{"compound": "BaSr2CaSb2O", "space_group": "I4mm", "system": "(100) surface, film thickness 7.4 Å", "method": "DFT (PBEsol)", "theoretical VBM–CBM gap [eV]": 0.00}
{"compound": "Cs3RbAu4O4", "space_group": "Imm2", "method": "MACE-MPA-0 (machine-learned potential)", "average volume per atom [Å³ per atom]": 27.8}
{"compound": "Sn2SiGe3", "space_group": "I-4m2", "system": "neutral Ge-on-Sn antisite, 30-atom cell, from the pure elements", "method": "DFT (PBEsol)", "formation enthalpy [eV]": -0.06}
{"compound": "NiSnSb", "space_group": "R-3m", "system": "(0001) surface, 14.1 Å film", "method": "PBEsol+DMFT", "maximum dynamically screened moment of a d shell in the paramagnetic state [μ_B]": 0.078, "largest instantaneous d-shell magnetic moment [μ_B]": 0.975, "quasiparticle mass renormalization": 1.172}
{"compound": "CuAl5", "space_group": "P4/mmm", "system": "gallium replacing aluminum (Ga_{Al}) (site 1 of 3), site fraction 1/20", "method": "SCAN+rVV10", "near-Fermi-level density of states (DOS, window half-width ≈ 0.4 eV) [states/eV per atom]": 0.336}
{"compound": "RbKSr2I6", "space_group": "R3", "system": "neutral Ar interstitial, 30-atom cell, from the pure elements", "method": "hybrid DFT (HSE06)", "remark": "doubtful: it includes the strain energy of another functional's geometry", "formation enthalpy [eV]": 0.40}
{"compound": "Co2Si3", "space_group": "P-3m1", "system": "(0001) surface, film thickness 13.9 Å", "method": "DFT (r2SCAN)", "surface energy σ [J m⁻²]": 1.58}
{"compound": "Sc2Pt2Ga3Al", "space_group": "Cm", "system": "(010) surface, 6.3 Å film", "method": "optB88-vdW", "workfunction [eV]": 4.57}
{"compound": "TaWSSe3", "space_group": "P3m1", "system": "scandium replacing tungsten (Sc_{W}) (next to 6 Se), site fraction 1/6", "method": "optB88-vdW", "near-Fermi-level density of states (DOS, window half-width ≈ 0.4 eV) [states/eV per atom]": 0.490}
{"compound": "Mg2Pt3Pd8", "space_group": "P-1", "system": "(010) surface, film thickness 17.7 Å", "method": "r2SCAN+SOC", "theoretical VBM–CBM gap [eV]": 0.00}
{"compound": "Ti4TaRu3Al2", "space_group": "P4mm", "system": "(110) surface, film thickness 8.5 Å", "method": "DFT (PBEsol)", "surface energy σ [J m⁻²]": 2.17}
{"compound": "ScNiAlN", "space_group": "P4/nmm", "system": "(100) surface, film thickness 5.0 Å", "method": "hybrid DFT (HSE06)", "near-Fermi-level density of states (DOS, window half-width ≈ 0.2 eV) [states/eV per atom]": 0.474}
{"compound": "CrFe2Pd8", "space_group": "C2/m", "method": "DFT (PBEsol)", "remark": "not the ground state", "near-Fermi-level density of states (DOS, window half-width ≈ 0.4 eV) [states/eV per atom]": 1.076, "spin polarization near EF [%]": -0.67, "polycrystalline shear modulus in the Voigt-Reuss-Hill approximation [GPa]": 69.41, "VRH-averaged elastic modulus E [GPa]": 185.1, "maximum site-projected spin moment [μ_B]": 3.211, "ν (Hill average)": 0.334}
{"compound": "ScTi2N2", "space_group": "Immm", "system": "(010) surface, film thickness 8.2 Å", "method": "DFT-LDA", "remark": "doubtful: it includes the strain energy of another functional's geometry", "surface energy σ [J m⁻²]": 2.10}
{"compound": "In2GaSb3", "space_group": "C2/m", "method": "DFT (PBEsol)", "lowest zone-centre optic mode frequency (negative when imaginary) [cm-1]": 17.15}
{"compound": "Mn6Fe6Co2Ni", "space_group": "Cm", "method": "DFT (PBEsol)", "average volume per atom [Å³ per atom]": 10.1}